Computed values

TiIr2O7 (P2/m) was studied in r2SCAN+rVV10, where its mass density equals 8.11 g/cm3, its decomposition energy ΔEd (compound minus competing phases) equals 45 meV/atom, its cohesive energy equals 5.57 eV atom⁻¹ and its total DOS at the Fermi energy equals 0.27 per eV per atom.